DFT results

## glassy Hf₂Si₂O₅N₂, reaction Hf-O + H2O → Hf-OH + H-O of one molecule with one Hf-O bond, at one 1.89 Å bond picked as typical, with the attacked Hf bonded to 3 O and 2 N, and the leaving O to 1 Si and 1 Hf at an angle of 157° to the bond, with the molecule beside it, before it reacts
r²SCAN+rVV10 results
remark: a learned potential made the glass
d(Hf–O) between the attacked and leaving atoms: 1.89 Å
interatomic distance from the attacked Hf center to the O of the reacting molecule: 2.41 Å
distance d(O–H) between the molecule's O and the H being transferred: 0.97 Å
interatomic distance between the departing O and the migrating H: 2.58 Å

## amorphous HfSiO4, reaction Hf-O + HCl → Hf-Cl + H-O of one molecule with one Hf-O bond, at one 1.99 Å bond picked for a low transition state, with the attacked Hf bonded to 5 O, and the leaving O to 1 Si and 1 Hf at an angle of 109° to the bond, with the molecule beside it, before it reacts
r²SCAN+rVV10 results
remark: a learned potential made the glass
d(Hf–O) between the attacked and leaving atoms: 1.99 Å
interatomic distance from the attacked Hf center to the Cl of the reacting molecule: 3.47 Å
distance d(Cl–H) between the molecule's Cl and the H being transferred: 1.31 Å
interatomic distance between the departing O and the migrating H: 3.81 Å

## glassy HfO₂, reaction Hf-O + H2 → Hf-H + H-O of one molecule with one Hf-O bond, at one 2.17 Å bond picked as typical, with the attacked Hf bonded to 7 O, and the leaving O to 4 Hf at angles of 101°, 106° and 130° to the bond, in the product
r²SCAN+rVV10 results
remark: a learned potential made the glass; other bonds change too; the attacked bond doesn't fully break
d(Hf–O) between the attacked and leaving atoms: 2.13 Å
Hf···H separation of the attacked centre and the guest molecule's attacking atom: 1.92 Å
distance between the molecule's attacking and transferred hydrogen atoms: 2.27 Å
interatomic distance between the departing O and the migrating H: 0.98 Å

## glassy HfAl₂O₅, reaction Hf-O + H2O → Hf-OH + H-O of one molecule with one Hf-O bond, at one 2.08 Å bond picked as typical, with the attacked Hf bonded to 7 O, and the leaving O to 1 Al and 3 Hf at angles of 100°, 100° and 115° to the bond, in the product
r²SCAN+rVV10 results
remark: a learned potential made the glass; other bonds change too; the molecule falls apart with no barrier; the attacked bond doesn't fully break
d(Hf–O) between the attacked and leaving atoms: 2.09 Å
interatomic distance from the attacked Hf center to the O of the reacting molecule: 2.50 Å
distance d(O–H) between the molecule's O and the H being transferred: 2.54 Å
interatomic distance between the departing O and the migrating H: 1.00 Å